Computed values

Compound	Symmetry	Theory	Result
HfMn	Fd-3m	r²SCAN	Hf 5d contribution to N(EF) in states per eV per Hf atom 0.70; Mn 3d contribution to N(EF) in states per eV per Mn atom 0.43
Cu₃Ni₉Ta₄	Pmm2, no. 25	r²SCAN	Ta 5d contribution to N(EF) in states per eV per Ta atom 0.61; Ni 3d contribution to N(EF) in states per eV per Ni atom 0.34; Cu 3d contribution to N(EF) in states per eV per Cu atom 0.099
CaYAu2	P4/mmm	r²SCAN	Ca 3d contribution to N(EF) in states per eV per Ca atom 0.52; Y 4d contribution to N(EF) in states per eV per Y atom 0.84; Au 5d contribution to N(EF) in states per eV per Au atom 0.080
AlZrMgSc	F4̄3m, no. 216	r²SCAN	Sc 3d contribution to N(EF) in states per eV per Sc atom 0.77; Zr 4d contribution to N(EF) in states per eV per Zr atom 1.18; Al 3p contribution to N(EF) in states per eV per Al atom 0.13
Mg₂Sb	I4/mmm, no. 139	r²SCAN	Sb 5s contribution to N(EF) in states per eV per Sb atom 0.019; Sb 5p contribution to N(EF) in states per eV per Sb atom 0.22
TiMnPt14	P4/mmm	r²SCAN	Ti 3d contribution to N(EF) in states per eV per Ti atom 0.57; Mn 3d contribution to N(EF) in states per eV per Mn atom 0.29; Pt 5d contribution to N(EF) in states per eV per Pt atom 1.11
GaNiMn₆N₂	Fm3̄m, no. 225	r²SCAN	Mn 3d contribution to N(EF) in states per eV per Mn atom 0.33; Ni 3d contribution to N(EF) in states per eV per Ni atom 0.23; Ga 4s contribution to N(EF) in states per eV per Ga atom 0.070; Ga 4p contribution to N(EF) in states per eV per Ga atom 0.074; N 2p contribution to N(EF) in states per eV per N atom 0.10
Ti₂PS	R3m, no. 160	r²SCAN	Ti 3d contribution to N(EF) in states per eV per Ti atom 1.28; P 3p contribution to N(EF) in states per eV per P atom 0.084; S 3p contribution to N(EF) in states per eV per S atom 0.085
IrNiB	Fdd2, no. 43	r²SCAN	Ni 3d contribution to N(EF) in states per eV per Ni atom 1.01; Ir 5d contribution to N(EF) in states per eV per Ir atom 0.48; B 2p contribution to N(EF) in states per eV per B atom 0.088
NiFeTa₄	I422, no. 97	r²SCAN	Ta 5d contribution to N(EF) in states per eV per Ta atom 0.80; Fe 3d contribution to N(EF) in states per eV per Fe atom 0.78; Ni 3d contribution to N(EF) in states per eV per Ni atom 0.32
AlGa₂La₅	I4/mcm, no. 140	r²SCAN	La 5d contribution to N(EF) in states per eV per La atom 1.15; La 4f contribution to N(EF) in states per eV per La atom 0.10; Ga 4s contribution to N(EF) in states per eV per Ga atom 0.032; Ga 4p contribution to N(EF) in states per eV per Ga atom 0.44; Al 3p contribution to N(EF) in states per eV per Al atom 0.31
GaZn₃Pt₄Sr₂	P4̄m2, no. 115	r²SCAN	Sr 4d contribution to N(EF) in states per eV per Sr atom 0.39; Pt 5d contribution to N(EF) in states per eV per Pt atom 0.20; Zn 3d contribution to N(EF) in states per eV per Zn atom 0.008; Ga 4s contribution to N(EF) in states per eV per Ga atom 0.072; Ga 4p contribution to N(EF) in states per eV per Ga atom 0.66
CoY₃Ca	Pm3̄m, no. 221	r²SCAN	Ca 3d contribution to N(EF) in states per eV per Ca atom 0.89; Y 4d contribution to N(EF) in states per eV per Y atom 1.28; Co 3d contribution to N(EF) in states per eV per Co atom 0.46
AuPdY₂	P4/mmm, no. 123	r²SCAN	Y 4d contribution to N(EF) in states per eV per Y atom 0.75; Pd 4d contribution to N(EF) in states per eV per Pd atom 0.20; Au 5d contribution to N(EF) in states per eV per Au atom 0.11
AlFe₄Ti₅	P4/mmm, no. 123	r²SCAN	Ti 3d contribution to N(EF) in states per eV per Ti atom 0.43; Fe 3d contribution to N(EF) in states per eV per Fe atom 0.65; Al 3p contribution to N(EF) in states per eV per Al atom 0.15
Ga₂AuPd₆	Fmmm, no. 69	r²SCAN	Pd 4d contribution to N(EF) in states per eV per Pd atom 0.28; Au 5d contribution to N(EF) in states per eV per Au atom 0.13; Ga 4s contribution to N(EF) in states per eV per Ga atom 0.096; Ga 4p contribution to N(EF) in states per eV per Ga atom 0.26